Calculated properties

crystal  symmetry  case  method  remark  result
Y$_2$Pd$_2$O$_7$  Fd-3m, no. 227  T = 300 K  DFT (r2SCAN)  -  cubic-to-harmonic force ratio in percent at classical thermal displacements 13; four-phonon percentage of the total scattering rate of heat-carrying phonons 4; percentage of κ$_{lat}$ carried by phonon coherences 3
C2H3InO5  I-42d  -  DFT (r2SCAN)  signs depend on the cell's orientation  second-order nonlinear coefficient d$_{14}$ 0.11 pm/V